r²SCAN+rVV10 gives a film of orthorhombic LaRh (111) on rhombohedral germanium telluride (112̄0) (remark: this method failed a lab check: work of separation) a work of separation (WoS) of 2.19 J m⁻².
r2SCAN meta-GGA predicts that a crystalline HfMoC₂/a-Al₂O₃ gate stack (remark: a learned potential made the glass; this method failed its lab check) has an effective metal work function of 3.863 eV.
r²SCAN+rVV10 predicts that a chromium (110)/rock salt-structured niobium nitride (001) stack has an interfacial cleavage energy of 2.87 J m⁻², a work of adhesion Wad (at most 2γ_metal) of 2.87 J m⁻², an equilibrium contact angle of 95 ° and an interfacial separation of 1.57 angstrom.
r²SCAN+rVV10 gives an aluminum (111)/B-terminated aluminium diboride-structured magnesium diboride (0001) stack an interfacial cleavage energy of 3.52 J m⁻², a work of adhesion Wad (at most 2γ_metal) of 2.06 J m⁻², an equilibrium contact angle of 0 ° and an interfacial separation of 1.90 angstrom.
r²SCAN+rVV10 predicts that Au(111) on PtCoO2(11−20) (delafossite structure) has an interfacial cleavage energy of 1.76 J m⁻², a work of adhesion Wad (at most 2γ_metal) of 1.76 J m⁻², an equilibrium contact angle of 64 ° and an interfacial separation of 2.21 angstrom.
r²SCAN+rVV10 predicts that P63/mmc Li3P(0001) on Fm-3m CaF2(111) has a work of separation (WoS) of 0.57 J m⁻², a minimum distance across the interface d_min of 1.90 angstrom and an interface dipole of 0.02 eV.
r²SCAN+rVV10 gives a film of tetragonal Nb₄N₅ (100) on tetragonal germanium dioxide (100) (remark: this method failed a lab check: work of separation) a work of separation (WoS) of 1.77 J m⁻².
r2SCAN meta-GGA predicts that a crystalline Nb₃MoN₄/a-HfO₂ gate stack (remark: a learned potential made the glass; this method failed its lab check) has an effective metal work function of 3.727 eV.
r²SCAN with HSE06 band edges predicts that ditantalum boride on 4H-SiC (0001̄) (remark: this method failed its lab check) has an n-type Schottky barrier of 1.37 eV and a p-type Schottky barrier of 1.77 eV.
r2SCAN meta-GGA predicts that a-Si₀.₅Zr₀.₅O₁.₄₅N₀.₃₆ on an indium arsenide substrate (remark: a learned potential made the glass; this method failed its lab check) has a dielectric film density of 3.776 g/cc and an ε_inf (insulator) of 3.594.
r²SCAN+rVV10 with HSE06 band edges predicts that cubic LaRu₂ (110) deposited on cubic ScAuSn (110) (remark: this method failed a lab check: a barrier's change between two metals on one substrate) has an n-type Schottky barrier of 0.30 eV and a p-type Schottky barrier of -0.14 eV.
HSE06 hybrid DFT predicts that O_i at the Ge/Si(111) heterointerface (1.95 × 10¹⁴ atoms per square centimeter) has a segregation energy relative to bulk silicon of -0.01 eV, a segregation energy relative to bulk germanium of -1.38 eV, an impurity energy in bulk germanium relative to bulk silicon of 1.37 eV and an impurity-induced band-offset change (Ge minus Si) of -0.04 eV.